Computed values

- Co2AgAl (P-6m2), (11-20) surface, 4.0 Å film: PBEsol mean density of states in a window of roughly ±0.2 eV centred on EF 1.103 states/eV per atom, maximum site-projected spin moment 1.547 Bohr magnetons
- Ca2ScPd3 intermetallic, slab model of the (101) surface, ~10 Å thick, indexed on the ordered crystal's axes, outermost Ca replaced by La: PBEsol mean density of states in a window of roughly ±0.2 eV centred on EF 0.711 states/eV per atom